Simulation summary

low quartz (silicon(IV) oxide), S_{O} defect, charge +1, spin 1/2, about C1 symmetry, nucleus: O with 2 Si at 1.62 Å, 2.93 Å from the atom with the most spin
functional: r2SCAN on HSE06 geometries
remark: in a test radical the isotropic part was over 25% off the all-electron value
¹⁷O A_iso: -11.3 MHz
anisotropic part b of the ¹⁷O hyperfine interaction (A∥ = a_iso + 2b): -4.82 MHz

polar orthorhombic hafnium(IV) oxide in Pca2_1, Si_{Hf} defect, charge -1, spin 1/2, about C1 symmetry, nucleus: O with 3 Hf at 2.07 to 2.19 Å, 2.55 Å from the atom with the most spin
functional: HSE06
remark: the electron may be partly the host's own
¹⁷O A_iso: -25.7 MHz
anisotropic part b of the ¹⁷O hyperfine interaction (A∥ = a_iso + 2b): -3.67 MHz
e²qQ/h for ¹⁷O: 1.49 MHz
ηQ: 0.87
Voronoi spin population of the atom: 0.035 electrons
l = 0 projected spin population in the atom's PAW sphere: 0.003 electrons